With r2SCAN+rVV10, we obtain for the (112̄3) surface plane of In₂Sb₂S [R3̄m] an E_vac − E_F of 5.0 eV. Calculations on the (110) surface plane of ErCrCoSi₂ [Cmme] with r2SCAN meta-GGA yield an E_vac − E_F of 4.4 eV. With r2SCAN meta-GGA, we obtain for the (332) surface plane of Y₆Rh₅Cu [Cmmm] an E_vac − E_F of 3.1 eV. Calculations on the (011̄4) surface plane of Cs₃AgI₂ [P3̄m1] with r2SCAN meta-GGA yield an E_vac − E_F of 2.1 eV. Calculations on the (301) surface plane of lautite (CuAsS) [Pnma] with r2SCAN meta-GGA yield an E_vac − E_F of 5.1 eV. Calculations on the (110) surface plane of TiCo₇ [Fm3̄m] with r2SCAN meta-GGA yield an E_vac − E_F of 4.4 eV. With r2SCAN meta-GGA, we obtain for the (303̄1) surface plane of YFe₃Si₂ [P6/mmm] an E_vac − E_F of 3.7 eV. With r2SCAN meta-GGA, we obtain for the (104) surface plane of Co₃Cu₅ [P4/mmm] an E_vac − E_F of 5.0 eV. With r2SCAN meta-GGA, we obtain for the (131) surface plane of ZrRh₄Ir [Cmmm] an E_vac − E_F of 4.7 eV. With r2SCAN meta-GGA, we obtain for the (001) surface plane of Mn₄CoAu [P4₂/mmc] an E_vac − E_F of 3.5 eV. Calculations on the (010) surface plane of Nb₄O₅ [Cmmm] with r2SCAN meta-GGA yield an E_vac − E_F of 3.0 eV. Calculations on the (111) surface plane of MAB phase Mn₂AlB₂ with r2SCAN meta-GGA yield an E_vac − E_F of 4.8 eV. With r2SCAN+rVV10, we obtain for the (10-10) surface of InMo3S3 [P63/m] an E_vac − E_F of 4.1 eV. With r2SCAN meta-GGA, we obtain for the (210) surface plane of Hf₄PtAu₂Si [Amm2] an E_vac − E_F of 4.3 eV. Calculations on the (100) surface plane of Co₃NiPt₄ [P4/mmm] with r2SCAN meta-GGA yield an E_vac − E_F of 4.8 eV. With r2SCAN meta-GGA, we obtain for the (130) surface plane of Sc₂Pd₃PtGa₂ [Pmc2₁] an E_vac − E_F of 4.2 eV.